formula & symmetry & method & result \\
\hline
Ru3Ge3As4 & Im-3m, no. 229 & r²SCAN & volumetric mass density 8.29 g/cm³; energy above the convex hull of competing phases 185 meV atom⁻¹; cohesive energy of the solid 4.37 eV atom⁻¹; Fermi-level density of states 0.31 per eV per atom \\
AuInPb & F-43m & r²SCAN & volumetric mass density 10.97 g/cm³; cohesive energy of the solid 3.04 eV atom⁻¹; Fermi-level density of states 0.38 per eV per atom \\
Cs6AuBiF2 & Fm-3m & r²SCAN & volumetric mass density 5.02 g/cm³; energy above the convex hull of competing phases 11 meV atom⁻¹; cohesive energy of the solid 2.57 eV atom⁻¹ \\
C2HPN2 & Cm, no. 8 & r2SCAN+D4 & volumetric mass density 1.34 g/cm³ \\